We ran r²SCAN on CaMg7Al5 [Imm2] and found that its Ca 3d contribution to N(E_F) in states per eV per Ca atom is 0.44 and its Al 3p contribution to N(E_F) in states per eV per Al atom is 0.37.
When Ta4Co3 [P6/mmm, No. 191] is calculated with r²SCAN, the Ta 5d contribution to N(E_F) in states per eV per Ta atom is 0.94 and the Co 3d contribution to N(E_F) in states per eV per Co atom is 0.84.
When Cr2GeVTe6 [R3, No. 146] is calculated with r²SCAN+rVV10, the Cr 3d contribution to N(E_F) in states per eV per Cr atom is 0.31, the Ge 4s contribution to N(E_F) in states per eV per Ge atom is 0.16, the Ge 4p contribution to N(E_F) in states per eV per Ge atom is 0.051, the V 3d contribution to N(E_F) in states per eV per V atom is 1.25, the Te 5s contribution to N(E_F) in states per eV per Te atom is 0.015 and the Te 5p contribution to N(E_F) in states per eV per Te atom is 0.23.
When Nb2VSn [P42/mmc, No. 131] is calculated with r²SCAN, the Nb 4d contribution to N(E_F) in states per eV per Nb atom is 1.56, the V 3d contribution to N(E_F) in states per eV per V atom is 1.51, the Sn 5s contribution to N(E_F) in states per eV per Sn atom is 0.024 and the Sn 5p contribution to N(E_F) in states per eV per Sn atom is 0.23.
We ran r²SCAN on Sr3ScSn6 [R-3c, No. 167] and found that its Sr 4d contribution to N(E_F) in states per eV per Sr atom is 0.36, its Sc 3d contribution to N(E_F) in states per eV per Sc atom is 0.99, its Sn 5s contribution to N(E_F) in states per eV per Sn atom is 0.021 and its Sn 5p contribution to N(E_F) in states per eV per Sn atom is 0.52.
We ran r²SCAN on Ce6Pd13Cd4 [Im-3m] and found that its Ce 5d contribution to N(E_F) in states per eV per Ce atom is 0.47, its Ce 4f contribution to N(E_F) in states per eV per Ce atom is 0.57, its Pd 4d contribution to N(E_F) in states per eV per Pd atom is 0.077 and its Cd 4d contribution to N(E_F) in states per eV per Cd atom is 0.005.
We ran r²SCAN on Sc2Rh3Au3 [Pmmm] and found that its Sc 3d contribution to N(E_F) in states per eV per Sc atom is 0.38, its Rh 4d contribution to N(E_F) in states per eV per Rh atom is 1.38 and its Au 5d contribution to N(E_F) in states per eV per Au atom is 0.24.
We ran r²SCAN on Hf3Ag2In3 [Immm] and found that its Hf 5d contribution to N(E_F) in states per eV per Hf atom is 0.74, its Ag 4d contribution to N(E_F) in states per eV per Ag atom is 0.045, its In 5s contribution to N(E_F) in states per eV per In atom is 0.026 and its In 5p contribution to N(E_F) in states per eV per In atom is 0.16.
We ran r²SCAN on Ag3Te2Se [Immm, No. 71] and found that its Ag 4d contribution to N(E_F) in states per eV per Ag atom is 0.18, its Te 5s contribution to N(E_F) in states per eV per Te atom is 0.011, its Te 5p contribution to N(E_F) in states per eV per Te atom is 0.88 and its Se 4p contribution to N(E_F) in states per eV per Se atom is 0.79.
We ran r²SCAN on HfIr3Zn2 [Cmmm] and found that its Hf 5d contribution to N(E_F) in states per eV per Hf atom is 0.12, its Ir 5d contribution to N(E_F) in states per eV per Ir atom is 0.24 and its Zn 3d contribution to N(E_F) in states per eV per Zn atom is 0.011.
When SrPdSn2 [Cmcm, No. 63] is calculated with r²SCAN, the Sr 4d contribution to N(E_F) in states per eV per Sr atom is 0.28, the Pd 4d contribution to N(E_F) in states per eV per Pd atom is 0.15, the Sn 5s contribution to N(E_F) in states per eV per Sn atom is 0.052 and the Sn 5p contribution to N(E_F) in states per eV per Sn atom is 0.32.
We ran r²SCAN on Sc3Zr4Ti [Pmm2, No. 25] and found that its Sc 3d contribution to N(E_F) in states per eV per Sc atom is 0.78, its Zr 4d contribution to N(E_F) in states per eV per Zr atom is 1.00 and its Ti 3d contribution to N(E_F) in states per eV per Ti atom is 0.88.
We ran r²SCAN on Ba3MgZn [Cmcm, No. 63] and found that its Ba 5d contribution to N(E_F) in states per eV per Ba atom is 1.18 and its Zn 3d contribution to N(E_F) in states per eV per Zn atom is 0.006.
We ran r²SCAN on NiAu2 [I4/mmm, No. 139] and found that its Ni 3d contribution to N(E_F) in states per eV per Ni atom is 0.96 and its Au 5d contribution to N(E_F) in states per eV per Au atom is 0.10.
We ran r²SCAN on lanthanum monogermanide [Pnma, No. 62] and found that its La 5d contribution to N(E_F) in states per eV per La atom is 1.00, its La 4f contribution to N(E_F) in states per eV per La atom is 0.085, its Ge 4s contribution to N(E_F) in states per eV per Ge atom is 0.035 and its Ge 4p contribution to N(E_F) in states per eV per Ge atom is 0.26.
We ran r²SCAN on Ca2NiP [Amm2, No. 38] and found that its Ca 3d contribution to N(E_F) in states per eV per Ca atom is 0.48, its Ni 3d contribution to N(E_F) in states per eV per Ni atom is 0.44 and its P 3p contribution to N(E_F) in states per eV per P atom is 0.30.